First-principles data

When cubic CuAgYLa in No. 216 is calculated with PET-OMAD-S (machine-learned potential), the longitudinal speed of sound in a polycrystal is 3.525 km/s, the transverse speed of sound in a polycrystal is 1.599 km/s and the elastic Debye temperature is 187.5 K.

We ran PBEsol on tetragonal TaCrC$_2$ in No. 123 and found that its longitudinal speed of sound in a polycrystal is 7.099 km/s, its transverse speed of sound in a polycrystal is 4.225 km/s and its elastic Debye temperature is 646.6 K.

We ran PET-OMAD-S (machine-learned potential) on InGa3AlP3As2 in C222 and found that its longitudinal speed of sound in a polycrystal is 5.160 km/s, its transverse speed of sound in a polycrystal is 2.868 km/s and its elastic Debye temperature is 338.4 K.

When cubic CoAsTe in No. 198 is calculated with MACE-MPA-0 (machine-learned potential), the longitudinal speed of sound in a polycrystal is 5.130 km/s, the transverse speed of sound in a polycrystal is 3.028 km/s and the elastic Debye temperature is 377.6 K.

We ran PBEsol on monoclinic CuCo$_2$VZr$_2$ in No. 12 and found that its longitudinal speed of sound in a polycrystal is 5.822 km/s, its transverse speed of sound in a polycrystal is 3.007 km/s and its elastic Debye temperature is 414.2 K.

Measurements on CdS (hexagonal, P63mc) find a Debye temperature of 215 K. Measurements on CdS (hexagonal, point group 6mm, P63mc) find a longitudinal speed of sound of 4500 m/s (single crystal, extensional mode) and a transverse speed of sound of 1800 m/s (single crystal, shear mode). We ran r²SCAN on rock-salt CdS in Fm-3m and found that its longitudinal speed of sound in a polycrystal is 4.761 km/s, its transverse speed of sound in a polycrystal is 2.558 km/s and its elastic Debye temperature is 311.9 K.

We ran MACE-MPA-0 (machine-learned potential) on cubic GaNiRuMg in No. 216 and found that its longitudinal speed of sound in a polycrystal is 5.301 km/s, its transverse speed of sound in a polycrystal is 2.796 km/s and its elastic Debye temperature is 388.1 K.

When cubic AuPtCaSr in No. 216 is calculated with PET-OMAD-S (machine-learned potential), the longitudinal speed of sound in a polycrystal is 3.062 km/s, the transverse speed of sound in a polycrystal is 1.533 km/s and the elastic Debye temperature is 179.4 K.

When monoclinic Pd$_8$Fe$_2$Cr in No. 12 is calculated with PBEsol (remark: not the ground state), the longitudinal speed of sound in a polycrystal is 5.044 km/s, the transverse speed of sound in a polycrystal is 2.521 km/s and the elastic Debye temperature is 349.1 K.

We ran r²SCAN on tetragonal GaBSi$_4$P$_2$ in No. 82 and found that its longitudinal speed of sound in a polycrystal is 8.332 km/s, its transverse speed of sound in a polycrystal is 5.152 km/s and its elastic Debye temperature is 652.2 K.

We ran MACE-MPA-0+D3(BJ) (machine-learned potential) on half-Heusler NiTiGe in No. 216 and found that its longitudinal speed of sound in a polycrystal is 5.981 km/s, its transverse speed of sound in a polycrystal is 3.221 km/s and its elastic Debye temperature is 438.0 K.

When cubic ordered Cs$_{0.5}$Rb$_{0.5}$VN$_2$ in No. 216 is calculated with r²SCAN, the longitudinal speed of sound in a polycrystal is 6.334 km/s, the transverse speed of sound in a polycrystal is 3.213 km/s and the elastic Debye temperature is 410.7 K.

When monoclinic Al$_{10}$Ga$_2$As$_3$P$_5$Sb$_4$ in No. 8 is calculated with PET-MAD-S 1.6 (machine-learned potential), the longitudinal speed of sound in a polycrystal is 5.556 km/s, the transverse speed of sound in a polycrystal is 3.149 km/s and the elastic Debye temperature is 361.8 K.

When spinel Al$_2$CdO$_4$ is calculated with HSE06, the longitudinal speed of sound in a polycrystal is 7.574 km/s, the transverse speed of sound in a polycrystal is 3.810 km/s and the elastic Debye temperature is 580.6 K.

When cubic Al$_2$Ni in No. 225 is calculated with MACE-MPA-0 (machine-learned potential), the longitudinal speed of sound in a polycrystal is 6.562 km/s, the transverse speed of sound in a polycrystal is 3.546 km/s and the elastic Debye temperature is 475.6 K.

We ran PBEsol on orthorhombic ordered Ge$_{0.5}$Sn$_{0.25}$Si$_{0.25}$O$_2$ in No. 44 and found that its longitudinal speed of sound in a polycrystal is 8.106 km/s, its transverse speed of sound in a polycrystal is 4.529 km/s and its elastic Debye temperature is 703.5 K.

When orthorhombic NiTiHfSi$_2$ in No. 26 is calculated with HSE06, the longitudinal speed of sound in a polycrystal is 6.358 km/s, the transverse speed of sound in a polycrystal is 3.703 km/s and the elastic Debye temperature is 500.2 K.

We ran PBEsol on rhombohedral IrFe$_3$ in No. 166 and found that its longitudinal speed of sound in a polycrystal is 5.359 km/s, its transverse speed of sound in a polycrystal is 2.769 km/s and its elastic Debye temperature is 399.8 K.

We ran PBEsol on monoclinic ordered Ta$_{0.5}$Nb$_{0.5}$CrMo$_4$ in No. 12 and found that its longitudinal speed of sound in a polycrystal is 6.243 km/s, its transverse speed of sound in a polycrystal is 3.286 km/s and its elastic Debye temperature is 443.3 K.

When monoclinic ordered Sn$_{0.25}$Ge$_{0.25}$Si$_{3.5}$C in No. 6 is calculated with PET-OMat-S (machine-learned potential), the longitudinal speed of sound in a polycrystal is 7.721 km/s, the transverse speed of sound in a polycrystal is 4.549 km/s and the elastic Debye temperature is 583.7 K.

As measured, ScN (Fm-3m) has a Debye temperature of 721 K. We ran HSE06 on zinc-blende ScN and found that its longitudinal speed of sound in a polycrystal is 8.031 km/s, its transverse speed of sound in a polycrystal is 3.849 km/s and its elastic Debye temperature is 529.9 K.

When cubic ordered Mg$_2$Sn$_{0.5}$Ge$_{0.5}$O$_4$ in No. 216 is calculated with PBEsol, the longitudinal speed of sound in a polycrystal is 7.554 km/s, the transverse speed of sound in a polycrystal is 4.142 km/s and the elastic Debye temperature is 623.7 K.

When monoclinic ordered Mg$_{0.25}$Zn$_{0.5}$Hg$_{0.25}$Se$_{0.25}$Te$_{0.75}$ in No. 6 is calculated with r²SCAN, the longitudinal speed of sound in a polycrystal is 3.548 km/s, the transverse speed of sound in a polycrystal is 1.836 km/s and the elastic Debye temperature is 197.8 K.

We ran PBEsol on orthorhombic FeZr$_2$Hf$_4$As$_2$ in No. 38 and found that its longitudinal speed of sound in a polycrystal is 4.707 km/s, its transverse speed of sound in a polycrystal is 2.633 km/s and its elastic Debye temperature is 330.8 K.

When cubic AgV$_4$Te$_8$ in No. 216 is calculated with MACE-MPA-0 (machine-learned potential), the longitudinal speed of sound in a polycrystal is 3.260 km/s, the transverse speed of sound in a polycrystal is 1.723 km/s and the elastic Debye temperature is 192.4 K.

We ran PBEsol on Mg2Y4MnCrB2 in I4/mmm and found that its longitudinal speed of sound in a polycrystal is 5.510 km/s, its transverse speed of sound in a polycrystal is 3.271 km/s and its elastic Debye temperature is 391.6 K.

When orthorhombic Al$_6$Rh$_2$CoRu$_3$ in No. 65 is calculated with PBEsol (remark: doubtful: it relaxed to a cell whose proportions differ from the given one's by over 8%), the longitudinal speed of sound in a polycrystal is 6.859 km/s, the transverse speed of sound in a polycrystal is 3.886 km/s and the elastic Debye temperature is 548.8 K.

We ran PBEsol on monoclinic Zr$_4$Hf$_4$CN in No. 12 and found that its longitudinal speed of sound in a polycrystal is 4.368 km/s, its transverse speed of sound in a polycrystal is 2.163 km/s and its elastic Debye temperature is 274.4 K.

When orthorhombic Sn$_2$VHfO$_8$ in No. 71 is calculated with HISS, the longitudinal speed of sound in a polycrystal is 7.444 km/s, the transverse speed of sound in a polycrystal is 4.000 km/s and the elastic Debye temperature is 590.7 K.

When B1 CaPo is calculated with PBEsol, the longitudinal speed of sound in a polycrystal is 3.264 km/s, the transverse speed of sound in a polycrystal is 1.888 km/s and the elastic Debye temperature is 193.3 K.

We ran PET-MAD-S 1.6+D3(BJ) (machine-learned potential) on cubic AuBa$_2$P in No. 225 and found that its longitudinal speed of sound in a polycrystal is 3.318 km/s, its transverse speed of sound in a polycrystal is 1.870 km/s and its elastic Debye temperature is 199.5 K.

We ran r²SCAN on orthorhombic ordered Si$_{0.75}$Ge$_{0.25}$C in No. 38 and found that its longitudinal speed of sound in a polycrystal is 10.33 km/s, its transverse speed of sound in a polycrystal is 6.327 km/s and its elastic Debye temperature is 930.2 K.